{"compound": "AgZn2Ga", "space_group": "R3m, rhombohedral", "method": "HISS", "remark": "doubtful: the k-mesh, or the interpolation on it, may be too coarse", "DOS within ~0.4 eV of E_F [states/eV per atom]": 0.236}
{"compound": "Mg3Co4Si4", "space_group": "I-43m, cubic", "system": "Zn substituting for Mg (Zn_Mg), 1 out of 12", "method": "r²SCAN+SOC", "DOS within ~0.4 eV of E_F [states/eV per atom]": 0.400}
{"compound": "TiRh2Al8", "space_group": "Immm", "system": "neutral Al vacancy (next to 7 Al, 3 Rh and 1 Ti), 33-atom cell", "method": "GGA-PBEsol", "DOS within ~0.4 eV of E_F [states/eV per atom]": 0.427}
{"compound": "C11b Ti2Pd", "system": "Sb substituting for Pd (Sb_Pd), 1 out of 9", "method": "HSE", "DOS within ~0.4 eV of E_F [states/eV per atom]": 0.500}
{"compound": "Rb2MoBr5I", "space_group": "I4mm, tetragonal", "system": "neutral Mo monovacancy (V_Mo), supercell of 36 atoms", "method": "AM05", "DOS within ~0.4 eV of E_F [states/eV per atom]": 0.361, "near-E_F spin polarization [%]": 91.43, "net spin magnetic moment per cell [Bohr magnetons]": 5.999, "maximum site-projected spin moment [Bohr magnetons]": 1.687}
{"compound": "La8As3P3N", "space_group": "R-3m, rhombohedral", "system": "S substituting for P (S_P), 1 out of 6", "method": "r²SCAN", "DOS within ~0.4 eV of E_F [states/eV per atom]": 0.566}
{"compound": "Sc2Rh5B2Si", "space_group": "P4/mbm", "system": "C substituting for B, 1 in 8", "method": "r²SCAN+SOC", "DOS within ~0.4 eV of E_F [states/eV per atom]": 0.259}
{"compound": "Ba2AuZn3", "space_group": "Fmmm, orthorhombic", "method": "HSEsol", "remark": "doubtful: it relaxed to a cell whose proportions differ from the given one's by over 8%", "DOS within ~0.4 eV of E_F [states/eV per atom]": 0.573}